first transition state in the aqueous cleavage of the Sn-O bond of Sn(OH)3-OGa(OH)2(H2O) (a cluster model of an oxide of In, Ga, Zn or Sn, such as IGZO or ITO) by HF, 3 further explicit waters, etchant at 1 mol/L, a path on which the metal first binds the new group; at this point: Sn-F forms and H transfer
functional: B3LYP-D4/C-PCM
d(Sn–O) for the bond to the leaving group: 2.170 Å
magnitude of the imaginary frequency ν‡: 61 cm⁻¹
length of the forming Sn–F bond: 3.186 Å
forming bond–leaving group bond angle: 84 °

Sn(CH3O)Cl3 + CH3OH → Sn(CH3O)2Cl2 + HCl (gas-phase protonolysis)
functional: ωB97X-D3(BJ)
new Sn–O bond length in the first product: 1.92 Å
MBO(Sn–O) for the new bond in the first product: 0.97
Hirshfeld atomic charge of tin in product 1: 0.69 e
newly formed H–Cl bond distance in product 2: 1.28 Å
Mayer bond order of the new H-Cl bond in the second product: 0.99